{"compound": "Pb7Si", "space_group": "P-4m2", "method": "r2SCAN", "volume [Å³ per atom]": 38.8}